First-principles data

DD-PBE0 predicts that interstitial H in non-crystalline SnO2 (independent structural model 5 with 156 atoms) (remark: a learned potential made the glass; the activation energy is too high, to judge by measurements on In-Ga-Zn oxides) has an activation energy for long-range migration out of the deepest trap site, charge +1 of 1.13 eV.
DD-PBE0 predicts that interstitial H in amorphous In-Al-Zn-O with an In:Al:Zn atomic ratio of 3:1:2 (independent structural model 6 with 154 atoms) (remark: a learned potential made the glass; the activation energy is too high, to judge by measurements on In-Ga-Zn oxides) has an activation energy for long-range migration out of the deepest trap site, charge +1 of 1.11 eV.
r2SCAN meta-GGA predicts that H_i in a-In-Sn-O (In:Sn = 9:1) (independent structural model 2 with 153 atoms) (remark: a learned potential made the glass; the activation energy is too high, to judge by measurements on In-Ga-Zn oxides) has an activation energy for long-range migration out of the deepest trap site, charge +1 of 1.08 eV.
HSE06 hybrid DFT gives interstitial H in amorphous In-Sn-Zn-O with an In:Sn:Zn atomic ratio of 4:1:1 (independent structural model 1 with 150 atoms) (remark: a learned potential made the glass; the activation energy is too high, to judge by measurements on In-Ga-Zn oxides) an activation energy for long-range migration out of the deepest trap site, charge +1 of 1.28 eV.
r2SCAN meta-GGA gives interstitial H in amorphous In-Sn oxide (In:Sn = 5:1) (155-atom sample no. 6) (remark: a learned potential made the glass; the activation energy is too high, to judge by measurements on In-Ga-Zn oxides) an activation energy for long-range migration out of the deepest trap site, charge +1 of 1.22 eV.
HSE06 (relaxed in HSE06) predicts that interstitial H in amorphous In-Sn-Zn-O with an In:Sn:Zn atomic ratio of 1:1:1 (independent structural model 5 with 150 atoms) (remark: a learned potential made the glass; the activation energy is too high, to judge by measurements on In-Ga-Zn oxides) has an activation energy for long-range migration out of the deepest trap site, charge +1 of 1.49 eV.
DD-PBE0 gives H_i in a-Sn-Zn-O (Sn:Zn = 1:2) (sample average) (remark: a learned potential made the glass; the activation energy is too high, to judge by measurements on In-Ga-Zn oxides) an activation energy for long-range migration out of the deepest trap site, charge +1 of 1.27 eV.
DD-PBE0 gives H_i in a-Sn-Zn-O (Sn:Zn = 1:1) (independent structural model 4 with 155 atoms) (remark: a learned potential made the glass; the activation energy is too high, to judge by measurements on In-Ga-Zn oxides) an activation energy for long-range migration out of the deepest trap site, charge +1 of 1.32 eV.
r2SCAN meta-GGA gives interstitial H in amorphous In-Si oxide (In:Si = 14:1) (152-atom sample no. 2) (remark: a learned potential made the glass; the activation energy is too high, to judge by measurements on In-Ga-Zn oxides) an activation energy for long-range migration out of the deepest trap site, charge +1 of 1.28 eV.
HISS predicts that interstitial H in amorphous In-Ga-Zn oxide (In:Ga:Zn = 1:1:2) (162-atom sample no. 1) (remark: a learned potential made the glass; the activation energy is too high, to judge by measurements) has an activation energy for long-range migration out of the deepest trap site, charge +1 of 1.65 eV.
HISS gives interstitial H in amorphous In-Hf oxide (In:Hf = 5:1) (155-atom sample no. 6) (remark: a learned potential made the glass; the activation energy is too high, to judge by measurements on In-Ga-Zn oxides) an activation energy for long-range migration out of the deepest trap site, charge +1 of 1.79 eV.